Crystal, Space group, Theory, Remark, ΔE relative to Pmmn [meV per atom]
monoclinic ordered Hf0.5Zr0.5O2, P2_1/c, optB88-vdW, doubtful: it includes the strain energy of another functional's geometry, 12.56
monoclinic V2O5, C2/m, LDA+U, doubtful: it includes the strain energy of another functional's geometry, 111.9
Hg2STe, P4/mmm, MACE-MPA-0 (machine-learned potential), -, 42.14
tetragonal Nb2O5, I4/mmm, PBE, doubtful: it includes the strain energy of another functional's geometry, 105.5
orthorhombic Ta2O5, Pbam, PBE, -, 58.68
cubic CuTe, Fm-3m, r²SCAN+D3(BJ), doubtful, 69.87